Calculated properties

According to r²SCAN-D4//ωB97X-D3(BJ), the gas-phase dissociative electron attachment e⁻ + Rh(EtCp)(cod) → Rh(cod)⁻ + EtCp (cod: 1,5-cyclooctadiene) (remark: not checked against measurements; a ground state's spin is unsure) has a thermochemical threshold energy at 0 K of 3.77 eV. At the RPBE//rev-vdW-DF2 level, Mo(CO)₄ on Mo(321) (remark: the same calculation in rev-vdW-DF2 missed its lab check) shows a formation energy (against Mo(s), CH4(g), H2O(g) and H2(g)) of 5.16 eV. According to ωB97X-D3(BJ), gaseous CoHF⁻ (triplet, anion of: fluorohydridocobalt) has a Co-H distance of 1.588 Å, a Co-F distance of 1.854 Å and a F-Co-H angle of 180 degrees. According to r²SCAN+rVV10//rev-vdW-DF2, N(CH<sub>3</sub>)<sub>2</sub> adsorbed on the Si-terminated (112) surface of tetragonal MoSi<sub>2</sub> precovered with Si at 15.7 nm⁻² (A = 1.65 nm²) (remark: the same calculation in rev-vdW-DF2 missed its lab check on clean surfaces; the surface itself rearranges; the layer rearranges into a lower form than its reference; the search may have missed a lower arrangement of the layer; the layer is metastable) has a formation energy (against CH4(g), NH3(g) and H2(g)) of 0.54 eV. According to scalar-relativistic MP2, the isolated neutral Fe–W diatomic system (lowest electronic state found, classical scattering, repulsive part of the potential, vs. center-of-mass energy) (remark: not checked against measurements; less sure, as one determinant describes the pair poorly; far from CCSD(T), as second order isn't enough) has a momentum-transfer cross section (at 100 eV) of 3.77 Å², a momentum-transfer cross section (at 300 eV) of 2.57 Å², a momentum-transfer cross section (at 1000 eV) of 1.53 Å² and a momentum-transfer cross section (at 3000 eV) of 0.853 Å². According to LAK on r²SCAN geometries, a Zn atom (bonded to 4 O; 3.32 Å from the defect) at an O vacancy holding two H (charge 0; as two H on metals; the missing O was bonded to 1 Ga and 2 Zn; nearest metals Zn at 1.7 Å, Ga at 2.2 Å, Zn at 2.6 Å, Zn at 3.3 Å and Ga at 3.7 Å) in a-InGaZnO<sub>4</sub> at a low density of 5.53 g/cm³ (remark: such values missed their lab check; a learned potential made the glass; includes a lasting rearrangement of the glass) has a quadrupole coupling C_Q of ⁶⁷Zn of 28.5 MHz. According to ωB97M-V//ωB97X-D3(BJ), the gas-phase dissociation GeMeBr3⁻ → GeMeBr2 + Br⁻ (remark: not checked against measurements) has a dissociation energy at 0 K of 1.63 eV. According to scalar-relativistic CCSD(T), an isolated pair of neutral B and Ni atoms (lowest electronic state found, relative to the separate atoms) (remark: not checked against measurements) has an interaction energy (0.8 Å apart) of 46.96 eV, an interaction energy (0.9 Å apart) of 25.62 eV, an interaction energy (1 Å apart) of 13.68 eV, an interaction energy (1.1 Å apart) of 6.643 eV, an interaction energy (1.2 Å apart) of 2.411 eV and an interaction energy (1.3 Å apart) of -0.336 eV. At the scalar-relativistic r²SCAN level, the isolated neutral P–Ir diatomic system (lowest electronic state found, classical scattering, repulsive part of the potential, vs. center-of-mass energy) (remark: not checked against measurements) shows a momentum-transfer cross section (at 100 eV) of 3.90 Å², a momentum-transfer cross section (at 300 eV) of 2.50 Å², a momentum-transfer cross section (at 1000 eV) of 1.33 Å² and a momentum-transfer cross section (at 3000 eV) of 0.681 Å². According to hybrid DFT (HSE06), Er<sub>La</sub> in hexagonal lanthana (space group P-3m1) (remark: a charge may not be stable; a further charge may be stable) has a lowest stable charge of -1 e. At the hybrid DFT (HSE06) level, an ordinary C–C bond in the vicinity of the interface of SiO<sub>2</sub> with the polar surfaces of 4H-SiC (model 4) (in the 4H-SiC, 1.1 Å away from interface 1 with SiO<sub>2</sub>, Si face (0001)) (remark: one site in one model; the defect moves or rebonds away from this site; this method missed its lab check) shows a transition level above valence band of 4H-SiC (+2/0) of 0.10 eV. According to rev-vdW-DF2//r²SCAN+rVV10, the reaction CH3* → CH3(g) (desorption of a radical) at a surface P atom on otherwise hydrogen-covered InP(001)-(2×2) surface (one H on each dimer, a neighbouring P bears H, 1.39 nm² cell) (remark: not checked against measurements) has a desorption energy of 3.07 eV. According to rev-vdW-DF2, Ti(CH3CH(CH3)O)4 adsorbed on Al-terminated γ-TiAl(110) (remark: this method missed its lab check) has an adsorption energy (negative if bound) of -3.28 eV and a formation energy (against Ti(s), CH4(g), H2O(g) and H2(g)) of 0.96 eV. According to ωB97M-V/SMD//B3LYP-D4, the aqueous cleavage of the Si-Si bond of Si(SiH3)(OH)2-SiH3 (a cluster model of silicon) by H2F3⁻ (3 further explicit waters, etchant at 1 mol/L, associative path) (remark: this method missed its lab check) has a Gibbs energy barrier at 25 °C (largest rise from the reactants or any minimum reached first) of 48.4 kJ/mol, a log10 of the Eyring rate per bond in s⁻¹ (25 °C, 1 mol/L of etchant) of 4.3 and a log10 of the second-order Eyring rate constant per bond in L mol⁻¹ s⁻¹ (25 °C, dilute limit) of 4.3. At the detailed balance with unit sticking on optB88-vdW//rev-vdW-DF2 level, MoF<sub>4</sub> adspecies on the Si termination of Mo<sub>5</sub>Si<sub>3</sub>(110) (remark: the same calculation in rev-vdW-DF2 missed its lab check on binding energies) shows a log10 of the desorption rate constant in s⁻¹ (200 °C) of -8.1, a log10 of the desorption rate constant in s⁻¹ (300 °C) of -3.4 and a log10 of the desorption rate constant in s⁻¹ (400 °C) of -0.1. At the hybrid DFT (HSE06) level, Mn on Zn's site in wurtzite ZnO (space group P63mc) (charge +2, spin 3/2, about Cs symmetry, nucleus: Mn with 4 O at 1.77 to 1.82 Å, part of the defect and with the most spin) (remark: transition-metal guests' couplings missed their lab check; the orbital term is left out, and may be large) shows an isotropic ⁵⁵Mn hyperfine coupling a of -109 MHz and an axial ⁵⁵Mn hyperfine coupling b (A∥ = a + 2b) of -27.5 MHz.